formula & space group & functional & remark & result \\
\hline
Pt-Zn-Ga compound Pt5Zn4Ga & P4/mmm & r²SCAN & metallic, and in good metals electrons carry most of the heat & ratio of bulk to shear moduli (K/G) 2.87; longitudinal elastic wave velocity (v_l) 4.36 km/s; S-wave velocity V_S 2.12 km/s; average sound velocity 2.39 km/s; θ_D 293 K; minimum lattice thermal conductivity κ_min 0.81 W/m-K \\
calcium yttrium copper silicide CaYCuSi3 & Fmmm & r²SCAN & - & electric field gradient V_zz at Ca 0.29 ×10²¹ V/m²; η of the EFG at Ca 0.96; abs(C_Q) for Ca 0.289 MHz; Ca NQR frequency ν_NQR (highest line) 0.056 MHz; electric field gradient V_zz at Y -1.13 ×10²¹ V/m²; η of the EFG at Y 0.21 \\